DFT results

Within r2SCAN, AgCuHgF6 [P4_2nm] is found to have an electron effective mass in the ab plane of 1.4 mₑ and an electron m* (∥ c) of 11 mₑ. Within r²SCAN+rVV10, Al(NH3)3Cl3 [P-1] is found to have an effective electron mass at 9° to the b* axis of 0.41 mₑ, an electron effective mass at 18° from the a axis of 0.42 mₑ and an electron effective mass along a direction 16° from the reciprocal axis c* of 0.43 mₑ. C11H11N3O4 [P-1] was studied in r²SCAN+rVV10, where its effective mass of electrons at an angle of 3° to the crystallographic b axis equals 1.6 mₑ and its electron effective mass m* along a direction tilted 5° from the reciprocal axis a* equals 5.4 mₑ. TmMoO4Cl [C2/m] was studied in r2SCAN, where its electron effective mass at 23° from the a axis equals 1.2 mₑ, its electron effective mass along b equals 1.5 mₑ and its electron effective mass along a direction 23° from the reciprocal axis c* equals 2.2 mₑ. S [Cc] was studied in r²SCAN+rVV10, where its electron effective mass m* along a direction tilted 18° from the reciprocal axis a* equals 0.77 mₑ, its conduction-band effective mass at 18° from the c axis equals 1.4 mₑ and its electron effective mass along b equals 14 mₑ. Tl2GeCl4F2 [C2/m] was studied in r²SCAN+rVV10, where its electron effective mass along b equals 0.69 mₑ, its electron effective mass at 6° from the a axis equals 1.3 mₑ and its electron effective mass along a direction 6° from the reciprocal axis c* equals 5.8 mₑ. Mn3Sn3Te2O16 [Cm] was studied in r²SCAN+U, where its electron effective mass along b equals 1.9 mₑ and its m_e* along a equals 2.4 mₑ. CsRbAl2Br8 [R-3] was studied in r²SCAN+rVV10, where its electron effective mass in the ab plane equals 0.37 mₑ and its electron m* (∥ c) equals 0.42 mₑ. Sr4PbCl10 [I4/m] was studied in r²SCAN+rVV10, where its electron effective mass in the ab plane equals 7.3 mₑ and its electron m* (∥ c) equals 0.72 mₑ. CaNb10O18 [Pc] was studied in r2SCAN, where its electron effective mass along a direction 16° from the reciprocal axis c* equals 0.82 mₑ, its electron effective mass at 16° from the a axis equals 1.6 mₑ and its electron effective mass along b equals 1.6 mₑ. P2Br4 [P-1] was studied in r²SCAN+rVV10, where its effective mass m_n* for electrons 16° away from [1−1−1] equals 0.73 mₑ, its effective mass m_n* for electrons 19° away from [1−11] equals 1.2 mₑ and its effective mass m_n* for electrons 12° away from [110] equals 2.8 mₑ. CdGaSbTe [R3m] was studied in r²SCAN+rVV10, where its electron effective mass in the ab plane equals 0.032 mₑ and its electron m* (∥ c) equals 0.075 mₑ. La2Hf2O7 [P2_1] was studied in r2SCAN, where its m_e* along a equals 1.9 mₑ and its electron effective mass along b equals 11 mₑ. Within r2SCAN, Pb2HfO6 [P4_2/mnm] is found to have an electron effective mass in the ab plane of 0.25 mₑ and an electron m* (∥ c) of 0.24 mₑ. Within r2SCAN, Sr2CuUO6 [C2/m] is found to have an electron effective mass along b of 36 mₑ and a conduction-band effective mass at 5° from the c axis of 42 mₑ. KTaVO5 [C2/c] was studied in r²SCAN+U, where its effective mass m_n* for electrons 2° away from [10−1] equals 3.3 mₑ, its effective mass m_n* for electrons 6° away from [101] equals 4.0 mₑ and its electron effective mass along b equals 4.1 mₑ.